{"compound": "sodium–thallium neutral-atom pair in isolation", "system": "lowest electronic state found, relative to the separate atoms", "method": "scalar-relativistic r2SCAN", "remark": "not checked against measurements", "interatomic potential at 0.25 Å [eV]": 8502.4, "interatomic potential at 0.3 Å [eV]": 5463.9, "interatomic potential at 0.35 Å [eV]": 3690.9, "interatomic potential at 0.4 Å [eV]": 2588.8, "interatomic potential at 0.45 Å [eV]": 1859.9, "interatomic potential at 0.5 Å [eV]": 1357.6}
{"compound": "selenium–barium neutral-atom pair in isolation", "system": "lowest electronic state found, relative to the separate atoms", "method": "scalar-relativistic MP2", "remark": "not checked against measurements", "interatomic potential at 2.2 Å [eV]": -1.640, "interatomic potential at 2.4 Å [eV]": -3.227}
{"compound": "boron–titanium neutral-atom pair in isolation", "system": "lowest electronic state found, relative to the separate atoms", "method": "scalar-relativistic LDA", "remark": "not checked against measurements", "interatomic potential at 1.4 Å [eV]": -1.188, "interatomic potential at 1.5 Å [eV]": -2.271, "interatomic potential at 1.6 Å [eV]": -2.855}
{"compound": "copper–hafnium neutral-atom pair in isolation", "system": "lowest electronic state found, relative to the separate atoms", "method": "scalar-relativistic r2SCAN", "remark": "not checked against measurements", "interatomic potential at 0.35 Å [eV]": 7437.0, "interatomic potential at 0.4 Å [eV]": 4997.5, "interatomic potential at 0.45 Å [eV]": 3476.2, "interatomic potential at 0.5 Å [eV]": 2486.0, "interatomic potential at 0.6 Å [eV]": 1328.7, "interatomic potential at 0.7 Å [eV]": 719.2}
{"compound": "fluorine–aluminum neutral-atom pair in isolation", "system": "lowest electronic state found, relative to the separate atoms", "method": "scalar-relativistic ωB97M-V", "remark": "not checked against measurements", "interatomic potential at 0.1 Å [eV]": 8854.4, "interatomic potential at 0.125 Å [eV]": 6217.2, "interatomic potential at 0.15 Å [eV]": 4598.1, "interatomic potential at 0.2 Å [eV]": 2776.3, "interatomic potential at 0.25 Å [eV]": 1790.3, "interatomic potential at 0.3 Å [eV]": 1191.8}
{"compound": "germanium–rubidium neutral-atom pair in isolation", "system": "lowest electronic state found, relative to the separate atoms", "method": "scalar-relativistic LDA", "remark": "not checked against measurements", "interatomic potential at 2.2 Å [eV]": 0.808, "interatomic potential at 2.4 Å [eV]": -0.456, "interatomic potential at 2.6 Å [eV]": -1.201}
{"compound": "neon–manganese neutral-atom pair in isolation", "system": "lowest electronic state found, relative to the separate atoms", "method": "scalar-relativistic ωB97M-V", "remark": "not checked against measurements", "interatomic potential at 1.5 Å [eV]": 5.437, "interatomic potential at 1.6 Å [eV]": 3.648, "interatomic potential at 1.8 Å [eV]": 1.804, "interatomic potential at 2 Å [eV]": 1.004, "interatomic potential at 2.2 Å [eV]": 0.598, "interatomic potential at 2.4 Å [eV]": 0.359}
{"compound": "oxygen–bismuth neutral-atom pair in isolation", "system": "lowest electronic state found, relative to the separate atoms", "method": "scalar-relativistic PBE0", "remark": "not checked against measurements; lacks spin-orbit coupling, which matters here", "interatomic potential at 1.5 Å [eV]": 2.204, "interatomic potential at 1.6 Å [eV]": -0.830, "interatomic potential at 1.8 Å [eV]": -3.205}
{"compound": "helium–iodine neutral-atom pair in isolation", "system": "lowest electronic state found, relative to the separate atoms", "method": "scalar-relativistic LDA", "remark": "not checked against measurements", "interatomic potential at 2.4 Å [eV]": 0.077, "interatomic potential at 2.6 Å [eV]": 0.005, "interatomic potential at 2.8 Å [eV]": -0.021, "interatomic potential at 3 Å [eV]": -0.027}
{"compound": "helium–ruthenium neutral-atom pair in isolation", "system": "lowest electronic state found, relative to the separate atoms", "method": "scalar-relativistic LDA", "remark": "not checked against measurements", "interatomic potential at 0.3 Å [eV]": 786.4, "interatomic potential at 0.35 Å [eV]": 552.1, "interatomic potential at 0.4 Å [eV]": 392.2, "interatomic potential at 0.45 Å [eV]": 282.1, "interatomic potential at 0.5 Å [eV]": 205.7, "interatomic potential at 0.6 Å [eV]": 113.8}
{"compound": "helium–mercury neutral-atom pair in isolation", "system": "lowest electronic state found, relative to the separate atoms", "method": "scalar-relativistic ωB97M-V", "remark": "not checked against measurements", "interatomic potential at 0.35 Å [eV]": 736.1, "interatomic potential at 0.4 Å [eV]": 520.9, "interatomic potential at 0.45 Å [eV]": 375.9, "interatomic potential at 0.5 Å [eV]": 276.4, "interatomic potential at 0.6 Å [eV]": 157.5, "interatomic potential at 0.7 Å [eV]": 95.12}
{"compound": "selenium–xenon neutral-atom pair in isolation", "system": "lowest electronic state found, relative to the separate atoms", "method": "scalar-relativistic LDA", "remark": "not checked against measurements", "interatomic potential at 1.3 Å [eV]": 68.77, "interatomic potential at 1.4 Å [eV]": 46.53, "interatomic potential at 1.5 Å [eV]": 31.12, "interatomic potential at 1.6 Å [eV]": 20.51, "interatomic potential at 1.8 Å [eV]": 8.351, "interatomic potential at 2 Å [eV]": 2.930}